Fe (Fm-3m, #225)
functional: WC
remark: doubtful: it includes the strain energy of another functional's geometry
structural energy difference ΔE relative to the bcc phase: 49.48 meV per atom

Ba (P6/mmm, #191)
functional: AM05
remark: doubtful: it includes the strain energy of another functional's geometry
structural energy difference ΔE relative to the bcc phase: 172.2 meV per atom

hcp Cr
functional: WC
remark: doubtful: it includes the strain energy of another functional's geometry
structural energy difference ΔE relative to the bcc phase: 424.0 meV per atom

Cu
functional: MEAM (force field)
structural energy difference ΔE relative to the bcc phase: -81.35 meV per atom

9R Li (R-3m, #166)
functional: PBE
remark: doubtful: it includes the strain energy of another functional's geometry
structural energy difference ΔE relative to the bcc phase: -1.36 meV per atom

Ta (Fm-3m)
functional: EAM (force field)
structural energy difference ΔE relative to the bcc phase: 134.1 meV per atom

Ag (R-3m, #166)
functional: r2SCAN
remark: doubtful: it includes the strain energy of another functional's geometry
structural energy difference ΔE relative to the bcc phase: -28.02 meV per atom

Cs (Fm-3m, #225)
functional: MACE-MPA-0 (machine-learned potential)
structural energy difference ΔE relative to the bcc phase: 0.07 meV per atom

Co (Fm-3m), started as Fmmm
functional: r2SCAN
remark: doubtful: it includes the strain energy of another functional's geometry
structural energy difference ΔE relative to the bcc phase: 5.94 meV per atom

In (Fm-3m)
functional: optB88-vdW
remark: doubtful: it includes the strain energy of another functional's geometry
structural energy difference ΔE relative to the bcc phase: -6.65 meV per atom

Mo (P63/mmc)
functional: PET-OMat-S (machine-learned potential)
structural energy difference ΔE relative to the bcc phase: 443.6 meV per atom

Be (P4₂/mnm, #136)
functional: PET-OMat-S (machine-learned potential)
structural energy difference ΔE relative to the bcc phase: -43.19 meV per atom

hcp Nb (P63/mmc)
functional: EAM (force field)
remark: doubtful: it relaxed to a cell whose proportions differ from the given one's by over 8%
structural energy difference ΔE relative to the bcc phase: 187.0 meV per atom

Zr (Ibam, #72)
functional: AM05
remark: doubtful: it includes the strain energy of another functional's geometry
structural energy difference ΔE relative to the bcc phase: -50.06 meV per atom

Na (Fm-3m, #225)
functional: AM05
remark: doubtful: it includes the strain energy of another functional's geometry
structural energy difference ΔE relative to the bcc phase: 2.43 meV per atom